In the lab, InF3 (R-3c) shows a band gap of 8.2 eV. HSE06 predicts that InF3 (space group R-3c) has a theoretical E_g^dir of 6.34 eV.
HSE06 predicts that Sc4Cr2O9 (space group P-3c1) has a theoretical E_g^dir of 4.83 eV.
HSE06 predicts that GaSbS4 (space group P2/m) has a theoretical E_g^dir of 1.36 eV.
HSE06 gives SiPN3 (space group P21) a theoretical E_g^dir of 5.90 eV.